Computed values

We ran DD-PBE0 on HSE06 geometries on the Zr–vacancy complex (Zr(Al)–V(Al)) in aluminum nitride (charge 0, spin 1, about Cs symmetry, nucleus: Al with 4 N at 1.87 to 1.89 Å, 1.87 Å from the atom with the most spin, mean of 2 alike, the lower in isotropic coupling's size of 2 such) (remark: the isotropic part lacks core polarization) and found that its a_iso(²⁷Al) is -14.6 MHz and its ²⁷Al dipolar hyperfine coupling b (A∥ = a_iso + 2b) is 0.61 MHz.
We ran DD-PBE0 on HSE06 geometries on the Ca–N complex (Ca(Al)–N(O)) in alpha-aluminium oxide (charge -1, spin 1/2, about C1 symmetry, nucleus: Al with 5 O at 1.88 to 1.97 Å and 1 N at 1.96 Å, 1.96 Å from the atom with the most spin) (remark: the isotropic part lacks core polarization) and found that its a_iso(²⁷Al) is -21.7 MHz and its ²⁷Al dipolar hyperfine coupling b (A∥ = a_iso + 2b) is 1.08 MHz.